rev-vdW-DF2//r2SCAN+rVV10 run on H adsorbed on clean Cu(111), coverage 4.6 nm⁻², reaction 1/2 H2(g) → H(surface), 0.66 nm² cell (remark: r2SCAN+rVV10 missed its lab check) finished: mean reaction energy (from zero up to this coverage) = -0.21 eV, mean reaction energy (from 1.5 per nm² up to this coverage) = -0.21 eV
rev-vdW-DF2//r2SCAN+rVV10 run on surface of amorphous HfO2, initially clean, on which O atoms at an areal density of 0.8 nm⁻² have each been replaced with 2 F, reaction O(surface) + 2 HF(g) → 2 F(surface) + H2O(g), 1.20 nm² cell (remark: not checked against measurements; one patch of a glass that a learned potential made) finished: mean reaction energy (from zero up to this coverage) = -2.78 eV
RPBE//r2SCAN+rVV10 run on Cl-substituted, OH-terminated amorphous SiO2 (rearranged, 4.1 OH nm⁻² replaced), reaction OH(surface) + HCl(g) → Cl(surface) + H2O(g), 1.45 nm² cell (remark: not checked against measurements; a rebuilt layer, which a real surface needn't reach; one patch of a glass that a learned potential made) finished: mean reaction energy (from zero up to this coverage) = 0.21 eV, mean reaction energy (from 2.8 per nm² up to this coverage) = 0.32 eV
rev-vdW-DF2//r2SCAN+rVV10 run on Cl/Si(100), coverage 13.5 Cl nm⁻², adsorbed on the clean p(2×2) buckled-dimer reconstruction, reaction Cl(g) → Cl(surface), 1.18 nm² cell (remark: r2SCAN+rVV10 missed its lab check on metals; a rebuilt layer, which a real surface needn't reach) finished: mean reaction energy (from zero up to this coverage) = -3.45 eV